Relaxed structures from a DFT study of C on Te's site in Bi3SbTe6 (R-3m)

They can include metastable forms and reference structures, such as a clean host or a free molecule. Learned potentials proposed many of the starting structures, and made any amorphous part.

A periodic cell (Bi36CSb12Te71, charge +3, atomic moments summing to 0.6 μB), relaxed in r2SCAN+rVV10:
120
Lattice="-4.3691 -12.6126 10.4233 -13.1074 2.5225 10.4233 -13.1074 -2.5225 -10.4233" pbc="T T T"
Te -15.269 -3.745 -6.634
Te -13.141 -2.259 -5.053
Te -15.269 -6.166 -3.821
Te -17.381 -2.561 -3.835
Te -8.816 -2.585 -3.81
Te -10.885 -6.166 -3.741
C -13.179 -2.486 -3.012
Sb -17.441 -4.975 -2.211
Bi -19.564 -1.277 -2.153
Bi -6.688 -1.283 -2.164
Bi -15.241 -8.804 -2.098
Sb -8.796 -5.065 -2.081
Bi -13.13 -4.741 -2.052
Bi -11.158 -1.344 -2.054
Bi -15.077 -1.309 -1.988
Te -15.255 -11.311 -0.099
Te -21.83 -7.548 -0.02
Te -13.11 -7.504 -0.003
Te -8.737 -7.531 0.009
Te -23.99 -3.756 -0.013
Te -19.607 -3.786 -0.022
Te -15.32 -3.789 0.034
Te -10.915 -3.775 0.038
Te -17.462 -0.001 0.008
Te -8.816 -0.039 -0.031
Te -17.469 -7.644 0.091
Te -6.497 -3.716 0.105
Te -4.35 0.013 0.056
Bi -19.835 -13.908 1.846
Bi -15.079 -13.93 1.852
Sb -17.476 -9.854 1.905
Bi -21.867 -10.074 1.994
Bi -13.1 -10.041 1.987
Bi -24.033 -6.296 2.014
Sb -21.717 -2.596 1.968
Sb -4.505 -2.63 1.996
Bi -26.161 -2.547 1.967
Bi -10.917 -6.299 2.067
Bi -6.584 -6.329 2.088
Bi -19.664 -6.243 2.088
Bi -15.244 -6.235 2.121
Bi -17.446 -2.494 2.095
Sb -13.109 -2.498 2.065
Bi -8.787 -2.513 2.108
Te -23.858 -1.304 3.633
Te -21.881 -12.621 3.733
Te -24.084 -8.852 3.73
Te -19.619 -8.851 3.71
Te -15.367 -8.842 3.725
Te -13.116 -12.601 3.752
Te -10.894 -8.873 3.75
Te -6.623 -8.873 3.776
Te -8.762 -5.052 3.849
Te -26.191 -5.01 3.791
Te -21.849 -4.955 3.756
Te -13.098 -4.962 3.808
Te -4.394 -4.997 3.771
Te -19.711 -1.282 3.759
Te -15.244 -1.267 3.791
Te -11.018 -1.271 3.799
Te -6.533 -1.295 3.76
Te -17.482 -5.026 3.857
Te -15.444 -11.38 6.641
Te -24.037 -11.312 6.647
Te -6.608 -11.297 6.646
Te -26.167 -7.579 6.636
Te -13.118 -7.573 6.619
Te -8.743 -7.617 6.65
Te -21.842 -7.549 6.63
Te -4.33 -7.522 6.575
Te -6.478 -3.726 6.627
Te -17.489 0.016 6.613
Te -8.702 0.02 6.59
Te -19.539 -11.365 6.675
Te -10.904 -11.315 6.651
Te -17.474 -7.62 6.672
Te -19.706 -3.734 6.682
Te -15.226 -3.736 6.692
Te -10.969 -3.736 6.686
Te -13.095 -0.05 6.654
Bi -4.366 -10.055 8.329
Bi -6.561 -6.326 8.322
Bi -15.285 1.261 8.334
Bi -10.925 1.267 8.324
Bi -21.809 -10.09 8.38
Sb -17.495 -10.085 8.377
Bi -13.172 -10.119 8.367
Sb -8.753 -10.058 8.358
Sb -26.219 -10.034 8.352
Bi -24.029 -6.285 8.423
Bi -19.68 -6.318 8.393
Bi -15.3 -6.331 8.388
Bi -10.956 -6.311 8.385
Bi -17.47 -2.512 8.38
Sb -13.117 -2.528 8.404
Bi -8.725 -2.502 8.365
Te -26.203 -12.574 10.439
Te -24.005 -8.803 10.391
Te -19.665 -8.814 10.437
Te -15.294 -8.819 10.437
Te -10.965 -8.849 10.395
Te -6.582 -8.812 10.351
Te -17.476 -5.02 10.444
Te -13.104 -5.022 10.431
Te -15.289 -1.228 10.438
Te -17.483 -12.594 10.455
Sb -21.841 -7.54 12.445
Sb -13.113 -7.535 12.433
Bi -23.973 -11.319 12.488
Bi -19.661 -11.305 12.503
Bi -15.291 -11.299 12.514
Bi -10.996 -11.332 12.455
Bi -17.467 -7.555 12.477
Bi -15.281 -3.762 12.467
Te -21.853 -9.993 14.199
Te -13.125 -10.002 14.198
Te -15.234 -6.32 14.179
Te -17.486 -10.061 14.261
Te -15.209 -8.763 17.061
Te -17.465 -10.064 20.794

A periodic cell (Bi36CSb12Te71, charge -2), relaxed in r2SCAN+rVV10:
120
Lattice="-4.3691 -12.6126 10.4233 -13.1074 2.5225 10.4233 -13.1074 -2.5225 -10.4233" pbc="T T T"
Te -15.308 -3.79 -6.683
Te -15.355 -6.191 -3.746
Te -10.848 -6.198 -3.744
Te -17.407 -2.627 -3.743
Te -8.801 -2.63 -3.744
C -13.106 -2.519 -3.124
Bi -13.104 -4.59 -2.21
Bi -14.902 -1.482 -2.211
Bi -11.312 -1.484 -2.211
Bi -15.265 -8.747 -2.034
Sb -17.459 -5.033 -2.033
Sb -8.755 -5.033 -2.034
Bi -19.579 -1.277 -2.033
Bi -6.631 -1.286 -2.032
Te -15.279 -11.328 -0.03
Te -17.474 -7.579 0.009
Te -8.732 -7.564 0.025
Te -13.099 -7.522 0.011
Te -24.023 -3.772 -0.006
Te -19.669 -3.766 0.015
Te -6.536 -3.768 0.034
Te -17.43 -0.007 0.021
Te -8.777 -0.017 0.035
Te -4.388 -0.011 -0.01
Te -15.322 -3.797 0.073
Te -10.887 -3.796 0.081
Bi -19.675 -13.863 2.028
Bi -15.245 -13.835 2.025
Bi -21.851 -10.118 2.034
Sb -17.46 -10.089 2.029
Bi -13.087 -10.048 1.987
Bi -24.029 -6.288 2.035
Bi -19.642 -6.292 2.04
Bi -15.287 -6.297 2.031
Bi -10.923 -6.292 2.036
Bi -26.202 -2.502 2.028
Sb -21.833 -2.492 2.031
Bi -17.469 -2.513 2.034
Sb -13.108 -2.516 2.027
Bi -8.743 -2.522 2.043
Sb -4.366 -2.499 2.032
Bi -6.566 -6.283 2.051
Te -17.472 -12.576 3.72
Te -19.6 -8.862 3.724
Te -15.346 -8.883 3.733
Te -10.871 -8.877 3.746
Te -6.611 -8.853 3.746
Te -24.074 -8.849 3.729
Te -21.837 -4.962 3.733
Te -4.361 -4.962 3.743
Te -23.992 -1.257 3.731
Te -19.734 -1.268 3.739
Te -21.84 -12.615 3.778
Te -13.098 -12.598 3.763
Te -26.203 -5.02 3.789
Te -17.476 -5.04 3.795
Te -13.112 -4.98 3.755
Te -8.736 -5.043 3.811
Te -15.241 -1.289 3.758
Te -10.977 -1.291 3.762
Te -6.471 -1.28 3.752
Te -4.349 -7.539 6.643
Te -17.512 0.004 6.649
Te -8.699 0.008 6.645
Te -24.046 -11.317 6.705
Te -19.533 -11.336 6.681
Te -15.422 -11.35 6.678
Te -10.905 -11.336 6.707
Te -6.623 -11.31 6.702
Te -26.196 -7.6 6.705
Te -21.844 -7.568 6.665
Te -17.473 -7.629 6.713
Te -13.123 -7.598 6.653
Te -8.742 -7.646 6.705
Te -10.978 -3.751 6.71
Te -19.712 -3.75 6.713
Te -15.234 -3.749 6.714
Te -6.492 -3.746 6.702
Te -13.101 -0.064 6.706
Sb -26.183 -10.075 8.43
Bi -21.787 -10.125 8.397
Sb -17.48 -10.112 8.393
Bi -13.175 -10.149 8.392
Sb -8.76 -10.106 8.426
Bi -4.353 -10.062 8.385
Bi -19.678 -6.314 8.408
Bi -15.285 -6.319 8.408
Bi -10.941 -6.328 8.394
Bi -6.536 -6.311 8.397
Bi -24.029 -6.235 8.394
Bi -17.481 -2.502 8.408
Sb -13.104 -2.517 8.431
Bi -8.728 -2.504 8.401
Bi -15.31 1.261 8.393
Bi -10.889 1.267 8.39
Te -26.185 -12.606 10.399
Te -24.001 -8.807 10.405
Te -10.943 -8.837 10.421
Te -6.561 -8.833 10.407
Te -17.471 -5.038 10.444
Te -13.101 -5.034 10.431
Te -8.739 -5.042 10.421
Te -15.287 -1.252 10.425
Te -17.47 -12.57 10.507
Te -19.657 -8.818 10.453
Te -15.282 -8.82 10.454
Bi -10.967 -11.375 12.415
Bi -23.987 -11.342 12.414
Sb -21.844 -7.559 12.447
Sb -13.106 -7.573 12.438
Bi -15.302 -11.352 12.469
Bi -19.654 -11.348 12.464
Bi -17.474 -7.582 12.479
Bi -15.279 -3.763 12.46
Te -17.475 -10.079 14.241
Te -21.863 -10.008 14.173
Te -13.082 -9.998 14.171
Te -15.22 -6.323 14.162
Te -15.207 -8.779 17.12
Te -17.472 -10.084 20.818

A periodic cell (Bi36CSb12Te71), relaxed in r2SCAN+rVV10:
120
Lattice="-4.3691 -12.6126 10.4233 -13.1074 2.5225 10.4233 -13.1074 -2.5225 -10.4233" pbc="T T T"
Te -13.1 -2.524 -10.365
Te -15.431 -4.011 -6.66
Te -15.32 -6.238 -3.787
Te -10.897 -6.214 -3.777
Te -17.488 -2.555 -3.767
Te -8.745 -2.572 -3.757
C -13.097 -2.188 -3.537
Bi -13.117 -4.462 -2.581
Bi -14.992 -1.287 -2.27
Bi -11.197 -1.299 -2.286
Sb -17.442 -4.958 -2.14
Bi -15.245 -8.878 -2.006
Sb -8.787 -5.006 -2.004
Bi -6.601 -1.264 -2.041
Bi -19.661 -1.235 -2
Te -15.254 -3.765 -0.057
Te -10.978 -3.769 -0.062
Te -19.649 -11.396 0.024
Te -15.282 -11.359 -0.024
Te -21.83 -7.596 0.024
Te -8.759 -7.554 -0.028
Te -13.118 -7.502 -0.036
Te -24.012 -3.811 0.023
Te -19.608 -3.827 -0.022
Te -6.599 -3.808 -0.035
Te -8.783 -0.008 -0.012
Te -17.468 -7.643 0.085
Te -4.254 0.04 0.165
Bi -13.113 -10.014 1.933
Sb -17.46 -9.859 1.899
Bi -21.828 -10.148 2.019
Bi -24.031 -6.344 2.032
Bi -10.927 -6.265 1.985
Bi -6.589 -6.305 2.037
Bi -15.241 -6.185 2.028
Bi -26.208 -2.609 1.97
Sb -4.447 -2.58 2.019
Sb -21.765 -2.548 1.999
Bi -17.413 -2.504 1.962
Sb -13.111 -2.474 1.959
Bi -8.807 -2.535 1.959
Bi -19.668 -6.241 2.08
Bi -19.663 -14.04 2.348
Bi -15.303 -13.991 2.417
Te -24.082 -8.9 3.731
Te -6.625 -8.861 3.727
Te -19.582 -8.837 3.704
Te -15.34 -8.782 3.675
Te -10.878 -8.836 3.694
Te -4.396 -5.023 3.741
Te -13.081 -4.915 3.722
Te -19.665 -1.294 3.708
Te -15.222 -1.269 3.71
Te -10.993 -1.284 3.712
Te -6.554 -1.339 3.718
Te -21.895 -12.651 3.832
Te -13.054 -12.589 3.804
Te -26.211 -5.083 3.777
Te -21.85 -4.979 3.753
Te -17.454 -4.995 3.787
Te -8.76 -5.034 3.766
Te -23.882 -1.471 3.766
Te -17.487 -13.782 4.912
Te -19.59 -11.267 6.647
Te -15.368 -11.259 6.642
Te -21.873 -7.564 6.636
Te -13.109 -7.57 6.639
Te -24.096 -11.336 6.716
Te -10.857 -11.313 6.719
Te -6.62 -11.336 6.731
Te -26.217 -7.662 6.7
Te -8.742 -7.675 6.718
Te -17.478 -7.608 6.681
Te -4.359 -7.601 6.658
Te -10.975 -3.76 6.717
Te -6.476 -3.789 6.701
Te -19.75 -3.735 6.683
Te -15.229 -3.735 6.7
Te -13.108 -0.065 6.737
Te -17.476 0.029 6.67
Te -8.739 0.002 6.685
Sb -26.245 -10.077 8.449
Bi -21.839 -10.078 8.382
Bi -13.13 -10.095 8.38
Bi -4.364 -10.107 8.411
Sb -17.482 -10.042 8.401
Bi -6.554 -6.409 8.419
Bi -24.06 -6.259 8.415
Bi -19.695 -6.297 8.372
Bi -15.292 -6.304 8.389
Bi -10.939 -6.324 8.413
Bi -17.512 -2.508 8.364
Sb -13.109 -2.537 8.431
Bi -8.699 -2.534 8.383
Sb -8.72 -10.093 8.464
Bi -15.271 1.262 8.461
Bi -10.939 1.256 8.457
Te -21.807 -12.615 10.399
Te -17.483 -12.583 10.399
Te -24.029 -8.801 10.396
Te -19.665 -8.811 10.408
Te -15.303 -8.818 10.417
Te -10.929 -8.844 10.446
Te -13.105 -5.059 10.437
Te -17.488 -5.045 10.418
Te -15.298 -1.288 10.441
Te -26.328 -12.553 10.564
Bi -24.002 -11.352 12.434
Bi -10.976 -11.4 12.429
Bi -19.662 -11.316 12.442
Sb -13.104 -7.586 12.445
Sb -21.86 -7.542 12.431
Bi -15.301 -11.332 12.45
Bi -17.483 -7.575 12.452
Bi -15.3 -3.811 12.461
Te -21.843 -9.989 14.15
Te -17.482 -10.081 14.213
Te -13.124 -10.031 14.165
Te -15.24 -6.361 14.162
Te -15.232 -8.822 17.144

A periodic cell (Bi36CSb12Te71, charge +2), relaxed in r2SCAN+rVV10:
120
Lattice="-4.3691 -12.6126 10.4233 -13.1074 2.5225 10.4233 -13.1074 -2.5225 -10.4233" pbc="T T T"
Te -15.068 -3.652 -6.571
Te -13.199 -1.986 -5.15
Te -15.269 -6.181 -3.807
Te -17.397 -2.59 -3.801
Te -8.841 -2.579 -3.781
Te -10.869 -6.174 -3.747
C -13.238 -2.414 -3.076
Sb -17.457 -4.975 -2.155
Bi -13.131 -4.661 -2.164
Bi -6.688 -1.258 -2.151
Bi -15.224 -8.782 -2.097
Sb -8.802 -5.051 -2.087
Bi -11.247 -1.364 -2.113
Bi -19.554 -1.278 -2.133
Bi -15.08 -1.318 -2.014
Te -15.247 -11.317 -0.089
Te -23.969 -3.78 -0.052
Te -19.566 -3.819 -0.087
Te -13.102 -7.482 -0.024
Te -8.728 -7.524 0.008
Te -15.301 -3.786 0.028
Te -10.921 -3.762 0.033
Te -8.795 -0.025 -0.015
Te -17.454 -7.659 0.075
Te -6.468 -3.706 0.124
Bi -19.817 -13.867 1.861
Bi -15.067 -13.933 1.867
Sb -17.464 -9.848 1.913
Bi -21.864 -10.079 1.979
Bi -13.093 -10.027 1.956
Bi -24.017 -6.307 1.99
Bi -10.926 -6.285 2.037
Bi -19.655 -6.229 2.037
Sb -21.74 -2.577 1.99
Sb -4.53 -2.628 1.98
Bi -26.093 -2.546 1.97
Bi -17.457 -2.484 2.042
Sb -13.121 -2.493 2.025
Bi -6.586 -6.337 2.081
Bi -15.243 -6.224 2.084
Bi -8.812 -2.506 2.074
Te -23.805 -1.337 3.616
Te -21.864 -12.61 3.717
Te -13.123 -12.577 3.734
Te -24.071 -8.851 3.695
Te -10.879 -8.854 3.719
Te -19.602 -8.821 3.675
Te -15.355 -8.826 3.7
Te -21.83 -4.962 3.732
Te -4.377 -4.995 3.742
Te -19.702 -1.272 3.743
Te -6.531 -1.294 3.726
Te -6.609 -8.871 3.754
Te -26.163 -5.022 3.756
Te -17.473 -5.012 3.802
Te -8.751 -5.04 3.813
Te -13.09 -4.942 3.772
Te -15.243 -1.263 3.751
Te -11.012 -1.263 3.766
Te -13.13 -7.584 6.636
Te -4.32 -7.538 6.589
Te -6.455 -3.745 6.625
Te -17.5 0.022 6.638
Te -8.693 0.018 6.61
Te -19.558 -11.359 6.688
Te -15.461 -11.366 6.653
Te -24.038 -11.317 6.674
Te -10.914 -11.317 6.667
Te -6.609 -11.303 6.67
Te -26.165 -7.595 6.664
Te -17.485 -7.629 6.693
Te -8.745 -7.637 6.662
Te -21.845 -7.548 6.655
Te -19.715 -3.724 6.709
Te -15.233 -3.739 6.7
Te -10.972 -3.739 6.691
Te -13.097 -0.061 6.671
Bi -4.345 -10.061 8.342
Bi -6.542 -6.32 8.309
Bi -10.914 1.267 8.339
Bi -21.803 -10.079 8.374
Sb -17.506 -10.079 8.383
Bi -13.171 -10.12 8.377
Sb -8.735 -10.054 8.378
Sb -26.213 -10.032 8.383
Bi -24.029 -6.267 8.436
Bi -19.672 -6.303 8.404
Bi -15.297 -6.319 8.392
Bi -10.948 -6.301 8.377
Bi -17.439 -2.496 8.388
Sb -13.097 -2.519 8.415
Bi -8.693 -2.502 8.361
Bi -15.269 1.265 8.354
Te -6.575 -8.813 10.342
Te -26.2 -12.573 10.443
Te -24.004 -8.79 10.395
Te -19.663 -8.804 10.437
Te -15.293 -8.816 10.432
Te -10.956 -8.846 10.384
Te -17.471 -5.016 10.437
Te -13.097 -5.026 10.414
Te -8.709 -5.038 10.381
Te -15.268 -1.227 10.427
Te -21.861 -12.588 10.459
Te -17.491 -12.578 10.471
Te -8.687 -12.59 10.494
Bi -11.011 -11.343 12.422
Sb -21.844 -7.54 12.43
Sb -13.118 -7.545 12.399
Bi -15.277 -3.758 12.441
Bi -23.964 -11.318 12.477
Bi -19.672 -11.308 12.478
Bi -15.294 -11.307 12.487
Bi -17.467 -7.558 12.459
Te -15.207 -6.313 14.141
Te -17.473 -10.056 14.228
Te -21.843 -9.969 14.187
Te -13.11 -9.983 14.162
Te -15.201 -8.771 17.085
Te -17.454 -10.075 20.788

A periodic cell (Bi36CSb12Te71, charge -1, atomic moments summing to 0.5 μB), relaxed in r2SCAN+rVV10:
120
Lattice="-4.3691 -12.6126 10.4233 -13.1074 2.5225 10.4233 -13.1074 -2.5225 -10.4233" pbc="T T T"
Te -15.307 -3.789 -6.689
Te -8.814 -2.614 -3.751
Te -15.326 -6.192 -3.749
Te -10.871 -6.194 -3.744
Te -17.393 -2.605 -3.749
C -13.105 -2.519 -2.887
Bi -13.104 -4.723 -2.131
Bi -15.015 -1.415 -2.132
Bi -11.196 -1.418 -2.136
Bi -15.267 -8.772 -2.035
Sb -17.452 -5.03 -2.029
Sb -8.757 -5.032 -2.023
Bi -19.599 -1.269 -2.037
Bi -6.612 -1.278 -2.037
Te -15.277 -11.326 -0.03
Te -17.472 -7.574 0.015
Te -8.731 -7.56 0.025
Te -13.099 -7.528 0.024
Te -19.664 -3.771 0.019
Te -6.54 -3.769 0.03
Te -17.442 -0.008 0.027
Te -8.768 -0.014 0.035
Te -4.392 -0.013 -0.019
Te -15.314 -3.793 0.072
Te -10.898 -3.79 0.076
Bi -19.678 -13.864 2.023
Bi -15.252 -13.842 2.028
Bi -21.85 -10.119 2.036
Sb -17.469 -10.083 2.029
Bi -13.092 -10.063 2.006
Bi -24.034 -6.291 2.035
Bi -26.206 -2.512 2.023
Sb -21.835 -2.506 2.029
Sb -4.37 -2.51 2.033
Bi -19.644 -6.294 2.051
Bi -15.291 -6.3 2.055
Bi -10.917 -6.298 2.058
Bi -6.563 -6.288 2.06
Bi -17.475 -2.516 2.058
Sb -13.108 -2.518 2.052
Bi -8.735 -2.524 2.063
Te -17.477 -12.582 3.719
Te -24.077 -8.853 3.734
Te -19.607 -8.871 3.737
Te -15.349 -8.885 3.745
Te -21.849 -4.967 3.742
Te -24 -1.26 3.726
Te -21.841 -12.619 3.786
Te -13.104 -12.601 3.778
Te -10.87 -8.874 3.756
Te -6.606 -8.855 3.756
Te -26.209 -5.026 3.791
Te -17.485 -5.045 3.818
Te -13.11 -4.986 3.772
Te -8.73 -5.045 3.827
Te -4.357 -4.966 3.75
Te -19.74 -1.276 3.75
Te -15.245 -1.286 3.773
Te -10.975 -1.291 3.771
Te -6.474 -1.281 3.76
Te -13.118 -7.594 6.639
Te -4.341 -7.534 6.627
Te -17.511 0.003 6.634
Te -8.691 0.006 6.626
Te -19.539 -11.361 6.677
Te -15.411 -11.368 6.674
Te -24.048 -11.319 6.695
Te -10.895 -11.334 6.693
Te -6.613 -11.308 6.683
Te -26.195 -7.6 6.696
Te -21.846 -7.568 6.652
Te -17.479 -7.643 6.704
Te -8.73 -7.636 6.69
Te -15.238 -3.753 6.704
Te -10.965 -3.752 6.694
Te -19.732 -3.749 6.703
Te -6.471 -3.738 6.693
Te -13.101 -0.065 6.688
Sb -26.189 -10.079 8.416
Bi -21.8 -10.117 8.393
Sb -17.477 -10.111 8.406
Bi -13.155 -10.137 8.389
Sb -8.749 -10.102 8.412
Bi -4.354 -10.062 8.372
Bi -24.028 -6.256 8.395
Bi -19.68 -6.317 8.403
Bi -15.283 -6.323 8.399
Bi -10.935 -6.326 8.382
Bi -6.53 -6.31 8.387
Bi -17.484 -2.505 8.396
Sb -13.099 -2.521 8.415
Bi -8.724 -2.503 8.39
Bi -15.309 1.259 8.377
Bi -10.889 1.26 8.373
Te -26.184 -12.609 10.396
Te -24 -8.809 10.406
Te -19.657 -8.824 10.447
Te -15.285 -8.827 10.448
Te -10.943 -8.84 10.415
Te -6.555 -8.829 10.404
Te -17.474 -5.042 10.437
Te -13.103 -5.04 10.426
Te -8.737 -5.044 10.419
Te -15.293 -1.258 10.416
Te -10.912 -1.254 10.411
Te -17.472 -12.584 10.499
Bi -10.952 -11.367 12.426
Bi -24.004 -11.344 12.433
Sb -13.107 -7.568 12.444
Bi -19.657 -11.343 12.482
Bi -15.297 -11.345 12.485
Sb -21.84 -7.558 12.457
Bi -17.473 -7.581 12.483
Bi -15.279 -3.769 12.462
Te -17.479 -10.079 14.25
Te -21.863 -10.013 14.18
Te -13.088 -10.006 14.175
Te -15.226 -6.327 14.169
Te -15.207 -8.78 17.108
Te -17.471 -10.085 20.812

A periodic cell (Bi36CSb12Te71, charge +1, atomic moments summing to 0.6 μB), relaxed in r2SCAN+rVV10:
120
Lattice="-4.3691 -12.6126 10.4233 -13.1074 2.5225 10.4233 -13.1074 -2.5225 -10.4233" pbc="T T T"
Te -15.34 -3.844 -6.733
Te -13.145 -2.075 -5.114
Te -15.272 -6.17 -3.792
Te -17.363 -2.592 -3.784
Te -8.847 -2.595 -3.761
Te -10.882 -6.167 -3.739
C -13.143 -2.4 -3.019
Bi -15.228 -8.78 -2.094
Sb -17.451 -4.972 -2.129
Bi -13.103 -4.655 -2.149
Bi -11.202 -1.353 -2.063
Bi -19.537 -1.292 -2.115
Bi -6.684 -1.304 -2.111
Sb -8.762 -5.03 -2.025
Bi -15.013 -1.324 -2.009
Te -15.252 -11.319 -0.086
Te -19.575 -3.815 -0.065
Te -21.823 -7.571 -0.015
Te -13.106 -7.495 -0.016
Te -8.74 -7.544 0.005
Te -23.986 -3.788 -0.028
Te -15.305 -3.782 0.049
Te -10.92 -3.767 0.049
Te -6.558 -3.762 0.005
Te -17.476 0.01 0.039
Te -8.77 -0.01 0.021
Te -17.456 -7.65 0.083
Te -4.337 0.012 0.059
Bi -19.827 -13.962 1.93
Bi -15.08 -13.944 1.903
Sb -17.462 -9.862 1.899
Bi -21.852 -10.108 1.994
Bi -13.091 -10.036 1.952
Bi -24.028 -6.312 2.009
Bi -10.918 -6.294 2.044
Bi -6.573 -6.3 2.046
Bi -26.174 -2.564 1.961
Sb -21.766 -2.566 2.02
Sb -4.429 -2.593 2.026
Sb -13.103 -2.495 2.05
Bi -8.754 -2.517 2.05
Bi -19.663 -6.234 2.061
Bi -15.237 -6.226 2.089
Bi -17.459 -2.488 2.053
Te -23.87 -1.335 3.643
Te -13.117 -12.587 3.741
Te -24.065 -8.863 3.714
Te -10.88 -8.864 3.722
Te -19.592 -8.833 3.681
Te -15.351 -8.837 3.696
Te -6.611 -8.849 3.736
Te -21.847 -4.966 3.749
Te -4.367 -4.99 3.747
Te -19.714 -1.27 3.748
Te -6.495 -1.306 3.743
Te -21.847 -12.629 3.755
Te -26.186 -5.032 3.767
Te -17.473 -5.017 3.814
Te -13.08 -4.953 3.785
Te -8.736 -5.042 3.805
Te -15.242 -1.269 3.767
Te -10.975 -1.279 3.766
Te -13.126 -7.591 6.642
Te -4.338 -7.553 6.609
Te -17.512 0.009 6.637
Te -8.689 0.002 6.629
Te -19.531 -11.37 6.689
Te -15.44 -11.366 6.672
Te -24.037 -11.329 6.686
Te -10.907 -11.327 6.691
Te -6.62 -11.312 6.681
Te -26.177 -7.604 6.666
Te -21.846 -7.568 6.65
Te -17.48 -7.637 6.698
Te -8.746 -7.643 6.675
Te -15.235 -3.752 6.706
Te -10.967 -3.753 6.706
Te -6.459 -3.753 6.661
Te -19.738 -3.74 6.704
Te -13.1 -0.078 6.681
Bi -6.548 -6.347 8.349
Bi -21.792 -10.094 8.377
Sb -17.485 -10.08 8.393
Bi -13.167 -10.125 8.375
Sb -8.743 -10.067 8.394
Bi -4.354 -10.072 8.357
Sb -26.206 -10.035 8.392
Bi -19.678 -6.312 8.4
Bi -15.293 -6.322 8.397
Bi -10.944 -6.317 8.394
Bi -24.028 -6.239 8.411
Bi -17.484 -2.506 8.39
Sb -13.1 -2.537 8.424
Bi -8.696 -2.512 8.384
Bi -15.282 1.25 8.36
Bi -10.916 1.252 8.356
Te -24.002 -8.799 10.391
Te -19.663 -8.815 10.442
Te -15.287 -8.822 10.447
Te -10.949 -8.85 10.412
Te -6.566 -8.837 10.371
Te -17.473 -5.032 10.431
Te -13.098 -5.041 10.426
Te -15.291 -1.257 10.417
Te -26.213 -12.579 10.452
Te -17.476 -12.574 10.501
Bi -10.991 -11.357 12.447
Sb -13.107 -7.556 12.423
Sb -21.84 -7.537 12.427
Bi -23.964 -11.317 12.464
Bi -19.668 -11.312 12.496
Bi -15.283 -11.315 12.505
Bi -17.469 -7.565 12.462
Bi -15.278 -3.775 12.452
Te -17.474 -10.059 14.243
Te -21.849 -9.973 14.188
Te -13.097 -9.991 14.185
Te -15.219 -6.325 14.155
Te -15.207 -8.785 17.1
Te -17.465 -10.094 20.799

A periodic cell (Bi18CSb6Te35, charge +2), relaxed in r2SCAN+rVV10:
60
Lattice="-4.3691 -2.5225 -10.4233 8.7383 5.045 -10.4233 0 -15.1351 0" pbc="T T T"
Te 4.352 -5.095 -20.757
Sb 4.306 -7.395 -18.923
Bi 4.427 -0.056 -18.71
Te 2.256 -6.312 -17.077
Te 2.33 -13.64 -16.981
Te 4.382 -2.523 -16.951
Te 4.28 -10.522 -16.801
C 3.462 -12.241 -15.822
Te -0.108 -12.769 -14.228
Te 2.221 -8.775 -14.18
Te 0.024 -5.088 -14.223
Te 4.35 -5.126 -14.192
Te 6.518 -8.839 -14.135
Te 2.165 -1.183 -14.11
Te 6.577 -1.205 -14.123
Bi 2.676 -11.744 -13.788
Bi 6.574 -3.816 -12.56
Sb 4.378 -7.584 -12.481
Bi -2.09 -3.829 -12.482
Bi -2.15 -11.379 -12.364
Bi 0.006 -7.608 -12.375
Bi 2.163 -3.829 -12.437
Sb -0.018 -0.037 -12.442
Bi 4.369 -0.145 -12.258
Bi 6.677 3.833 -12.248
Te 6.522 -6.255 -10.458
Te -2.211 -13.919 -10.386
Te 0.031 -10.142 -10.381
Te 4.303 -10.12 -10.413
Te -2.184 -6.328 -10.391
Te 2.221 -6.3 -10.398
Te -0.012 -2.549 -10.398
Te 4.382 -2.503 -10.446
Te 2.189 -13.827 -10.316
Te 6.582 1.26 -10.332
Bi 6.368 -8.824 -8.615
Sb 4.163 -12.666 -8.508
Bi -2.105 -8.855 -8.401
Sb 0.039 -5.066 -8.39
Bi 2.163 -1.241 -8.358
Bi -0.119 -12.635 -8.341
Bi 2.129 -8.856 -8.323
Bi 4.339 -5.124 -8.248
Bi -2.136 -1.341 -8.152
Bi 6.553 -1.179 -8.237
Te 2.172 -11.425 -6.68
Te -2.32 -11.399 -6.65
Te 4.363 -7.628 -6.591
Te 0.007 -7.509 -6.624
Te -2.068 -3.882 -6.6
Te 2.119 -3.837 -6.615
Te 4.317 0.109 -6.633
Te 0.01 -0.02 -6.51
Te 0.047 -10.093 -3.818
Te 2.141 -6.304 -3.699
Te -0.001 -2.593 -3.718
Te 2.271 1.283 -3.723
Bi -0.001 -12.553 -2.037
Sb 0.025 -5.004 -2.048
Te -0.023 -0.048 -0.057
